| crystal | system | method | remark | result |
|---|---|---|---|---|
| tetragonal rutile SnO2 | point defect Sc_Sn, chemical potentials referenced to the elemental phases | rev-vdW-DF2 with HSE06 band edges | not checked against measurements | formation energy for E_F in the middle of the band gap -3.08 eV; equilibrium charge state for a mid-gap Fermi level -1 e |
| bare Cu(111) | I atom (bonded to 3 Cu of the surface; one of 2 alike) of reacted I2 (split into 2 × I (on Cu)), coverage 1.14 per nm² | r2SCAN+rVV10 | other products may be lower | d_min(I_ads–Cu_surf) 2.65 Å; maximum bond length r_max(I–Cu_surf) 2.66 Å; height above the topmost non-hydrogen atom of the adsorbate-free surface 2.2 Å |
| amorphous indium gallium zinc oxide with an atomic ratio of In:Ga:Zn = 1:1:4 | metal with a share of the trapped electrons at interstitial H (charge -1; with two electrons trapped on metals) | LAK on r2SCAN geometries | such values missed their lab check; a learned potential made the glass; most sites may ionize in a larger cell; some sites include a lasting rearrangement of the glass; most sites are probably less stable than at charge +1 | ⁶⁷Zn nuclear quadrupole coupling constant C_Q (mean absolute value, 9 sites with Zn in that position) 19.4 MHz; 9-site minimum of the magnitude of C_Q = eQV_zz/h for Zn-67 where the atom in question is Zn 11.5 MHz; max abs(C_Q) of ⁶⁷Zn over 9 sites where the atom is Zn 31.2 MHz; variability (1 SD) in the magnitude of the ⁶⁷Zn QCC (C_Q) across 9 Zn-occupied sites 6.9 MHz |
| vacuum-separated ZrO2 (111) slab containing 4 cation planes and constructed from the non-centrosymmetric orthorhombic structure (space group Pca2_1) | polar axis: c, adsorbates: none | r2SCAN+rVV10 | not checked against measurements | polar displacement in the middle of the film as a fraction of the bulk value, along the bulk displacement direction 69 %; magnitude of the in-plane cation–anion polar displacement at the film center 0.207 Å; mid-film polar displacement δ_z (cations relative to anions, z toward the positive face) 0.061 Å |